{"compound": "Zn4SeS3", "space_group": "P-43m", "system": "F on Se's site, an ordered alloy", "method": "DD-RSH-CAM", "remark": "this method missed its lab check", "ε(+/-) − E_v [eV]": 2.83, "E_c − ε(+/-) [eV]": 0.88}
{"compound": "ordered Hf0.5Zr0.5O2", "space_group": "P2_1, No. 4", "system": "palladium interstitial (Pd_i), an ordered alloy", "method": "DFT-HSE06", "remark": "a lower state may be missing; less sure for a partly filled d or f shell; a charge may not be stable; the host's gap may be too narrow; the guest may have taken a host atom's site; this method missed its lab check", "ε(2-/3-) − E_v [eV]": 5.16, "E_c − ε(2-/3-) [eV]": 0.58}